Computed values

Calculations on the reaction CH3N(CH3)CHCH2* → CH3N(CH3)CCH2* + H* on Al/Ni-terminated NiAl(110) with RPBE//rev-vdW-DF2 yield an energy of the activated complex relative to the reactant in the gas phase of 1.41 eV. Calculations on the reaction Ru(C6H6)(chd)* → Ru(chd)* + C6H6* on Ru(0001) precovered with 1.3 chd per nm² (1.59 nm² cell, chd: 1,3-cyclohexadiene) with optB88-vdW//rev-vdW-DF2 (remark: the same calculation in rev-vdW-DF2 missed its lab check on clean surfaces' barriers; the search may have missed a lower arrangement of the layer; the path may rise further; any barrier to entering the layer is left out; only an estimate, as no saddle converged) yield an energy of the activated complex relative to the reactant in the gas phase of -0.26 eV. With RPBE//rev-vdW-DF2, we obtain for NH3* dissociation to NH2* + H* on Cl/Mo(110) with 8.9 Cl atoms/nm² (1.12 nm² of surface per periodic cell) (remark: the barrier may be too high, as the path starts above the reactants' lowest state) an energy of the activated complex relative to the reactant in the gas phase of 1.81 eV and a ΔΔE_TS (covered − clean, each vs. gas phase) of 1.55 eV. With RPBE//rev-vdW-DF2, we obtain for Cl loss from SiBrCl3* to give SiBrCl2* and Cl* on Si-terminated C49-TiSi2(021) (a axis shortest, b axis longest) an energy of the activated complex relative to the reactant in the gas phase of 1.18 eV. With r2SCAN+rVV10//rev-vdW-DF2, we obtain for the elementary step *HCHO → *HCO + *H on Ir(111) in the presence of 1.9 adsorbed MeCp per nm² (1.61 nm² of surface per periodic cell) (remark: the same calculation in rev-vdW-DF2 missed its lab check on clean surfaces' barriers; any barrier to entering the layer is left out; the saddle is mainly another motion than the bond's breaking) an energy of the activated complex relative to the reactant in the gas phase of -1.09 eV. With rev-vdW-DF2, we obtain for the reaction HI* → H* + I* on Si-terminated tetragonal MoSi2(112) precovered with 14.5 O per nm² (1.24 nm² cell) (remark: this method missed its lab check on clean surfaces' barriers; the layer has a lower arrangement that the search missed; the surface itself rearranges; may include a further rebuilding of the surface; any barrier to entering the layer is left out) an energy of the activated complex relative to the reactant in the gas phase of -0.51 eV. With r2SCAN+rVV10//rev-vdW-DF2, we obtain for the reaction Cu(dmap)2* → Cu(CH3N(CH3)CH2C(CH3)O)(dmap)* + H* on Al-terminated θ-CuAl2(001) precovered with 3.8 CH3 per nm² (1.83 nm² cell, dmap: 1-dimethylamino-2-propoxide) (remark: the same calculation in rev-vdW-DF2 missed its lab check on clean surfaces' barriers; the barrier may be too high, as the path starts above the reactants' lowest state; the surface itself rearranges; the layer rearranges into a higher form than its reference, and a lower one may exist; the search may have missed a lower arrangement of the layer) an energy of the activated complex relative to the reactant in the gas phase of -3.01 eV. Calculations on RhCl(CO)₂* dissociation into RhCl(CO)* and CO* on Cl-precovered Rh(111) (6.0 Cl/nm²) (supercell area of 1.01 nm²) with rev-vdW-DF2 (remark: this method missed its lab check on clean surfaces' barriers; any barrier to entering the layer is left out) yield an energy of the activated complex relative to the reactant in the gas phase of -1.82 eV.